Simulation summary

compound & symmetry & theory & energy of mixing from Si and Ge in the P63/mmc structure [meV/atom] \\
\hline
Si$_{3}$Ge$_{5}$ & Cm & DFT (PBEsol) & 12.19 \\